Simulation summary

compound	symmetry	system	functional	remark	result
zircon-type NbBO4	-	temperature: 300	hybrid DFT (HSE06)	-	largest eigenvalue of the κl tensor at room temperature (HSE06 + BTE) 49.69 W m⁻¹ K⁻¹; directionally averaged lattice thermal conductivity κL of the isotopically pure crystal at room temperature from the HSE06 phonon BTE 40.79 W m⁻¹ K⁻¹; relative contribution of four-phonon processes to the scattering of heat-carrying modes at room temperature, from the Boltzmann transport equation with HSE06 2.3 %; phonon mean free path at 50% cumulative lattice thermal conductivity at room temperature (BTE, HSE06) 110.6 nm; BTE-calculated a-axis lattice thermal conductivity κL at room temperature at the HSE06 level 36.06 W m⁻¹ K⁻¹; HSE06 phonon thermal conductivity in the b direction at room temperature from Boltzmann transport theory 36.06 W m⁻¹ K⁻¹
Al5Rh(BO3)6	P-3	temperature: 300	hybrid DFT (HSE06)	-	largest eigenvalue of the κl tensor at room temperature (HSE06 + BTE) 31.01 W m⁻¹ K⁻¹; directionally averaged lattice thermal conductivity κL of the isotopically pure crystal at room temperature from the HSE06 phonon BTE 28.27 W m⁻¹ K⁻¹; relative contribution of four-phonon processes to the scattering of heat-carrying modes at room temperature, from the Boltzmann transport equation with HSE06 2.1 %; phonon mean free path at 50% cumulative lattice thermal conductivity at room temperature (BTE, HSE06) 54.5 nm; BTE-calculated a-axis lattice thermal conductivity κL at room temperature at the HSE06 level 31.01 W m⁻¹ K⁻¹; HSE06 phonon thermal conductivity in the b direction at room temperature from Boltzmann transport theory 31.01 W m⁻¹ K⁻¹
Cr2Sr3O5	#71	temperature: 300	hybrid DFT (HSE06)	without scattering by spins	largest eigenvalue of the κl tensor at room temperature (HSE06 + BTE) 9.06 W m⁻¹ K⁻¹; directionally averaged lattice thermal conductivity κL of the isotopically pure crystal at room temperature from the HSE06 phonon BTE 7.09 W m⁻¹ K⁻¹; BTE-calculated a-axis lattice thermal conductivity κL at room temperature at the HSE06 level 6.14 W m⁻¹ K⁻¹; HSE06 phonon thermal conductivity in the b direction at room temperature from Boltzmann transport theory 9.06 W m⁻¹ K⁻¹; BTE-predicted c-direction phonon thermal conductivity κph at room temperature in HSE06 5.99 W m⁻¹ K⁻¹
NbNaO2	#187	temperature: 300	hybrid DFT (HSE06)	-	largest eigenvalue of the κl tensor at room temperature (HSE06 + BTE) 42.43 W m⁻¹ K⁻¹; directionally averaged lattice thermal conductivity κL of the isotopically pure crystal at room temperature from the HSE06 phonon BTE 31.59 W m⁻¹ K⁻¹; relative contribution of four-phonon processes to the scattering of heat-carrying modes at room temperature, from the Boltzmann transport equation with HSE06 7.4 %; phonon mean free path at 50% cumulative lattice thermal conductivity at room temperature (BTE, HSE06) 45.6 nm; BTE-calculated a-axis lattice thermal conductivity κL at room temperature at the HSE06 level 42.43 W m⁻¹ K⁻¹; HSE06 phonon thermal conductivity in the b direction at room temperature from Boltzmann transport theory 42.43 W m⁻¹ K⁻¹
TaAgLi2Te4	#111	temperature: 300	hybrid DFT (HSE06)	-	largest eigenvalue of the κl tensor at room temperature (HSE06 + BTE) 2.69 W m⁻¹ K⁻¹; directionally averaged lattice thermal conductivity κL of the isotopically pure crystal at room temperature from the HSE06 phonon BTE 1.74 W m⁻¹ K⁻¹; HSE06 four-phonon scattering fraction for heat-carrying modes at room temperature 36 %; phonon mean free path at 50% cumulative lattice thermal conductivity at room temperature (BTE, HSE06) 59.7 nm; BTE-calculated a-axis lattice thermal conductivity κL at room temperature at the HSE06 level 1.25 W m⁻¹ K⁻¹; HSE06 phonon thermal conductivity in the b direction at room temperature from Boltzmann transport theory 1.25 W m⁻¹ K⁻¹
BaCu2O4	Fmmm	temperature: 300	hybrid DFT (HSE06)	-	largest eigenvalue of the κl tensor at room temperature (HSE06 + BTE) 25.27 W m⁻¹ K⁻¹; directionally averaged lattice thermal conductivity κL of the isotopically pure crystal at room temperature from the HSE06 phonon BTE 10.57 W m⁻¹ K⁻¹; relative contribution of four-phonon processes to the scattering of heat-carrying modes at room temperature, from the Boltzmann transport equation with HSE06 13.4 %; phonon mean free path at 50% cumulative lattice thermal conductivity at room temperature (BTE, HSE06) 11.9 nm; BTE-calculated a-axis lattice thermal conductivity κL at room temperature at the HSE06 level 3.32 W m⁻¹ K⁻¹; HSE06 phonon thermal conductivity in the b direction at room temperature from Boltzmann transport theory 2.59 W m⁻¹ K⁻¹
Ir3Pt2Tl2KTe10	#12	temperature: 300	hybrid DFT (HSE06)	k-mesh untested	largest eigenvalue of the κl tensor at room temperature (HSE06 + BTE) 1.16 W m⁻¹ K⁻¹; directionally averaged lattice thermal conductivity κL of the isotopically pure crystal at room temperature from the HSE06 phonon BTE 0.77 W m⁻¹ K⁻¹; BTE-calculated a-axis lattice thermal conductivity κL at room temperature at the HSE06 level 1.16 W m⁻¹ K⁻¹; HSE06 phonon thermal conductivity in the b direction at room temperature from Boltzmann transport theory 1.00 W m⁻¹ K⁻¹; BTE-predicted c-direction phonon thermal conductivity κph at room temperature in HSE06 0.37 W m⁻¹ K⁻¹
CSe2	#122	temperature: 300	hybrid DFT (HSE06)	-	largest eigenvalue of the κl tensor at room temperature (HSE06 + BTE) 12.71 W m⁻¹ K⁻¹; directionally averaged lattice thermal conductivity κL of the isotopically pure crystal at room temperature from the HSE06 phonon BTE 12.02 W m⁻¹ K⁻¹; relative contribution of four-phonon processes to the scattering of heat-carrying modes at room temperature, from the Boltzmann transport equation with HSE06 4.0 %; phonon mean free path at 50% cumulative lattice thermal conductivity at room temperature (BTE, HSE06) 60.1 nm; BTE-calculated a-axis lattice thermal conductivity κL at room temperature at the HSE06 level 10.74 W m⁻¹ K⁻¹; HSE06 phonon thermal conductivity in the b direction at room temperature from Boltzmann transport theory 10.74 W m⁻¹ K⁻¹
delafossite RhCuO2	-	temperature: 300	hybrid DFT (HSE06)	-	largest eigenvalue of the κl tensor at room temperature (HSE06 + BTE) 116.50 W m⁻¹ K⁻¹; directionally averaged lattice thermal conductivity κL of the isotopically pure crystal at room temperature from the HSE06 phonon BTE 115.04 W m⁻¹ K⁻¹; relative contribution of four-phonon processes to the scattering of heat-carrying modes at room temperature, from the Boltzmann transport equation with HSE06 12.5 %; phonon mean free path at 50% cumulative lattice thermal conductivity at room temperature (BTE, HSE06) 145.9 nm; BTE-calculated a-axis lattice thermal conductivity κL at room temperature at the HSE06 level 116.50 W m⁻¹ K⁻¹; HSE06 phonon thermal conductivity in the b direction at room temperature from Boltzmann transport theory 116.50 W m⁻¹ K⁻¹
Cd2PI	#122	temperature: 300	hybrid DFT (HSE06)	-	largest eigenvalue of the κl tensor at room temperature (HSE06 + BTE) 0.62 W m⁻¹ K⁻¹; directionally averaged lattice thermal conductivity κL of the isotopically pure crystal at room temperature from the HSE06 phonon BTE 0.56 W m⁻¹ K⁻¹; relative contribution of four-phonon processes to the scattering of heat-carrying modes at room temperature, from the Boltzmann transport equation with HSE06 27.4 %; phonon mean free path at 50% cumulative lattice thermal conductivity at room temperature (BTE, HSE06) 5.9 nm; BTE-calculated a-axis lattice thermal conductivity κL at room temperature at the HSE06 level 0.52 W m⁻¹ K⁻¹; HSE06 phonon thermal conductivity in the b direction at room temperature from Boltzmann transport theory 0.52 W m⁻¹ K⁻¹
Al9Sb5Te6	Pmm2	temperature: 300	hybrid DFT (HSE06)	-	largest eigenvalue of the κl tensor at room temperature (HSE06 + BTE) 9.27 W m⁻¹ K⁻¹; directionally averaged lattice thermal conductivity κL of the isotopically pure crystal at room temperature from the HSE06 phonon BTE 5.26 W m⁻¹ K⁻¹; relative contribution of four-phonon processes to the scattering of heat-carrying modes at room temperature, from the Boltzmann transport equation with HSE06 12.4 %; phonon mean free path at 50% cumulative lattice thermal conductivity at room temperature (BTE, HSE06) 52.9 nm; BTE-calculated a-axis lattice thermal conductivity κL at room temperature at the HSE06 level 9.27 W m⁻¹ K⁻¹; HSE06 phonon thermal conductivity in the b direction at room temperature from Boltzmann transport theory 3.68 W m⁻¹ K⁻¹
ordered InAs0.25P0.75	#215	temperature: 300	hybrid DFT (HSE06)	-	largest eigenvalue of the κl tensor at room temperature (HSE06 + BTE) 48.48 W m⁻¹ K⁻¹; directionally averaged lattice thermal conductivity κL of the isotopically pure crystal at room temperature from the HSE06 phonon BTE 48.69 W m⁻¹ K⁻¹; relative contribution of four-phonon processes to the scattering of heat-carrying modes at room temperature, from the Boltzmann transport equation with HSE06 25.8 %; phonon mean free path at 50% cumulative lattice thermal conductivity at room temperature (BTE, HSE06) 952.6 nm; BTE-calculated a-axis lattice thermal conductivity κL at room temperature at the HSE06 level 48.48 W m⁻¹ K⁻¹; HSE06 phonon thermal conductivity in the b direction at room temperature from Boltzmann transport theory 48.48 W m⁻¹ K⁻¹
Ir2SnBaO6	#63	temperature: 300	hybrid DFT (HSE06)	-	largest eigenvalue of the κl tensor at room temperature (HSE06 + BTE) 20.14 W m⁻¹ K⁻¹; directionally averaged lattice thermal conductivity κL of the isotopically pure crystal at room temperature from the HSE06 phonon BTE 13.98 W m⁻¹ K⁻¹; relative contribution of four-phonon processes to the scattering of heat-carrying modes at room temperature, from the Boltzmann transport equation with HSE06 5.9 %; phonon mean free path at 50% cumulative lattice thermal conductivity at room temperature (BTE, HSE06) 33.6 nm; BTE-calculated a-axis lattice thermal conductivity κL at room temperature at the HSE06 level 17.97 W m⁻¹ K⁻¹; HSE06 phonon thermal conductivity in the b direction at room temperature from Boltzmann transport theory 20.14 W m⁻¹ K⁻¹
wolframite-type WMgO4	#13	-	hybrid DFT (HSE06)	-	largest eigenvalue of the κl tensor at room temperature (HSE06 + BTE) 9.00 W m⁻¹ K⁻¹
SnAu2ZnS4	#12	temperature: 300	hybrid DFT (HSE06)	-	largest eigenvalue of the κl tensor at room temperature (HSE06 + BTE) 5.14 W m⁻¹ K⁻¹; directionally averaged lattice thermal conductivity κL of the isotopically pure crystal at room temperature from the HSE06 phonon BTE 3.04 W m⁻¹ K⁻¹; relative contribution of four-phonon processes to the scattering of heat-carrying modes at room temperature, from the Boltzmann transport equation with HSE06 21.3 %; phonon mean free path at 50% cumulative lattice thermal conductivity at room temperature (BTE, HSE06) 56.1 nm; BTE-calculated a-axis lattice thermal conductivity κL at room temperature at the HSE06 level 5.09 W m⁻¹ K⁻¹; HSE06 phonon thermal conductivity in the b direction at room temperature from Boltzmann transport theory 2.16 W m⁻¹ K⁻¹
Nb2O5	#12	-	hybrid DFT (HSE06)	-	largest eigenvalue of the κl tensor at room temperature (HSE06 + BTE) 4.23 W m⁻¹ K⁻¹